DFT results

hydroxylated rutile SnO2(110), with 4.7 terminal OH and 4.7 bridging OH per nm², reaction O-Sn(iPr)(NMe2)2* + H2O → O-Sn(iPr)(NMe2)(OH)* + HNMe2 (co-reactant's ligand exchange; following O-H* + Sn(iPr)(NMe2)3 → O-Sn(iPr)(NMe2)2* + HNMe2; the grafted Sn is bonded to one O of the surface), 1.29 nm² cell by r2SCAN+rVV10 (remark: sensitive to the slab's thickness) → Bader charge of the reacting Sn atom at the transition state 2.05 e, Bader charge of the reacting N atom at the transition state -1.21 e, Bader charge of the reacting O atom at the transition state -1.23 e, Bader charge of the reacting H atom at the transition state 0.56 e